Simulation summary

Within DD-RSH-CAM, a Te vacancy in AlO6TeY (space group P-31c, no. 163) is found to have a (0/-2) defect level above the top of the valence band of 4.12 eV, a (0/-2) defect level below the bottom of the conduction band of 3.39 eV, a (-2/-5) defect level above the top of the valence band of 5.02 eV, a (-2/-5) defect level below the bottom of the conduction band of 2.50 eV, a (-5/-6) defect level above the top of the valence band of 5.78 eV and a (-5/-6) defect level below the bottom of the conduction band of 1.74 eV.
Within r2SCAN meta-GGA, Li on Zn's site next to interstitial H in zinc-blende ZnSe (space group F-43m) is found to have a (0/-2) defect level above the top of the valence band of 1.82 eV.
A Te vacancy in AlCu2InTe4 (space group I-42m, no. 121) was studied in r2SCAN+rVV10 with HSE06 band edges (remark: further charges may be stable), where its (0/-2) defect level above the top of the valence band equals 1.07 eV and its (0/-2) defect level below the bottom of the conduction band equals 0.12 eV.
Within HSE06 hybrid DFT, Y at the Cd position in AgCdInS3 (space group Cm, no. 8) is found to have a (+1/0) defect level above the top of the valence band of 1.23 eV and a (+1/0) defect level below the bottom of the conduction band of 0.02 eV.
Within HSE06 hybrid DFT, F at the S position in Cu2S3Si (space group Cmc21, no. 36) (site 4a: 0 0.34 0.84) (remark: further charges may be stable) is found to have a (+1/-1) defect level above the top of the valence band of 0.63 eV and a (+1/-1) defect level below the bottom of the conduction band of 1.83 eV.
Within r2SCAN+rVV10 with HSE06 band edges, a Se vacancy in BeCd3Se4 (space group P-43m, no. 215) is found to have a (+2/0) defect level above the top of the valence band of 0.74 eV and a (+2/0) defect level below the bottom of the conduction band of 1.38 eV.
Within r2SCAN meta-GGA, a defect pair of Sn at the Ga position and C at the O position in monoclinic Ga2O3 (remark: C_O–Sn_Ga(+5) may not be converged) is found to have a (+5/+1) defect level above the top of the valence band of 1.04 eV.
Within DD-RSH-CAM, Cl at the O position in B3LaO6 (space group C2/c, no. 15) (crystallographic site 8f, atomic coordinates (0.2, 0.42, 0.5)) is found to have a (+1/-1) defect level above the top of the valence band of 6.43 eV and a (+1/-1) defect level below the bottom of the conduction band of 3.20 eV.
C at the Sb position in AlCdSbTe (space group R3m, no. 160) was studied in r2SCAN+rVV10 with HSE06 band edges, where its (0/-1) defect level above the top of the valence band equals 0.05 eV and its (0/-1) defect level below the bottom of the conduction band equals 1.73 eV.
A Te vacancy in Be2MgTe3 (space group Cc, no. 9) (site 4a: 0.36 0.23 0.63) was studied in r2SCAN+rVV10 with HSE06 band edges (remark: further charges may be stable), where its (-1/-2) defect level above the top of the valence band equals 2.44 eV and its (-1/-2) defect level below the bottom of the conduction band equals 0.32 eV.
Within r2SCAN+rVV10 with HSE06 band edges, a Hf vacancy in Ba2HfS2Se2 (space group I4/mmm, no. 139) (remark: further charges may be stable) is found to have a (+2/0) defect level above the top of the valence band of 0.77 eV, a (+2/0) defect level below the bottom of the conduction band of 0.64 eV, a (0/-4) defect level above the top of the valence band of 1.23 eV and a (0/-4) defect level below the bottom of the conduction band of 0.17 eV.
Within HSE06 hybrid DFT, an Al-on-N antisite defect in beta-Al2Ca3N4 (crystallographic site 8f, atomic coordinates (0.12, 0.32, 0.02)) is found to have a (+1/0) defect level above the top of the valence band of 1.81 eV, a (+1/0) defect level below the bottom of the conduction band of 1.94 eV, a (0/-1) defect level above the top of the valence band of 2.46 eV, a (0/-1) defect level below the bottom of the conduction band of 1.29 eV, a (-1/-2) defect level above the top of the valence band of 3.12 eV and a (-1/-2) defect level below the bottom of the conduction band of 0.63 eV.